First-principles data

amorphous mixed oxide of indium, gallium and zinc in the atomic proportions 1:3:2, O atom (bonded to 1 In and 2 Ga; 3.76 Å from the defect) at an O vacancy (charge 0; the missing O was bonded to 2 Ga and 1 Zn; nearest metals Ga at 1.5 Å, Ga at 1.6 Å, Zn at 1.9 Å, Ga at 3.5 Å and Zn at 3.5 Å); r²SCAN (remark: such values missed their lab check; a learned potential made the glass); ¹⁷O quadrupole coupling C_Q (eQV_zz/h): 5.03 MHz; electric field gradient asymmetry parameter: 0.77
4H-carborundum, Zn incorporated on the Si sublattice, on the hexagonal site of Si, net spin 2 μB at charge 0 and 1 μB at charge -1, in a metastable form at charge 0 and -1; HSE (remark: the spin is unsure; such values missed their lab check); E(q = 0, R_eq of q = -1) − E(q = 0, R_eq of q = 0): 0.30 eV; Huang–Rhys factor on the q = 0 potential energy surface, starting from the q = -1 structure: 5.4; energy of the effective phonon mode at charge 0, 1D configuration coordinate for the 0/-1 transition: 45 meV; E(q = -1, R_eq of q = 0) − E(q = -1, R_eq of q = -1): 0.29 eV; Huang–Rhys factor on the q = -1 potential energy surface, starting from the q = 0 structure: 4.7; energy of the effective phonon mode at charge -1, 1D configuration coordinate for the 0/-1 transition: 51 meV
zinc-blende InP (F-43m), In on P's site, net spin 3 μB at charge +1 and 2 μB at charge 0; r²SCAN (remark: this method missed its lab check); donor level (+1/0) above E_v: 0.45 eV; donor ionization energy (+1/0): 0.58 eV
the reaction WO2Cl2* → WO2Cl* + Cl* on Si-terminated tetragonal WSi2(112) precovered with 4.8 CH3 per nm², 1.24 nm² cell; harmonic transition-state theory on rev-vdW-DF2 (remark: this method missed its lab check on clean surfaces' barriers; the surface itself rearranges; the layer rearranges into a higher form than its reference, and a lower one may exist; the barrier may be far too high, as the path may not begin at the reactant's lowest pose; the saddle has no imaginary mode on a rigid slab; may be too fast, as any rise to the separated fragments isn't counted); log10 of the forward rate constant in s⁻¹ at 200 °C: 0.2; log10 of the forward rate constant in s⁻¹ at 300 °C: 2.5; log10 of the forward rate constant in s⁻¹ at 400 °C: 4.0